DFT results

| compound | system | method | remark | infrared intensity (per cell, field normal to the surface) [km/mol] |
|---|---|---|---|---|
| alpha-cristobalite SiO2 (101) surface carrying 4.9 × 10¹⁴ single silanols/cm² | band of the bend of CH bonded to two C and Hf (mixed with the Si-O stretch of OH bonded to Si; the 5th highest in wavenumber of 6 such; 5 modes per cell) at the reacting site after the step O-H* + HfCp2Cl2 → O-Hf(C5H5)2Cl* + HCl, 1.6 nm² cell | rev-vdW-DF2 | not checked against measurements; the product may have lower forms | 150 |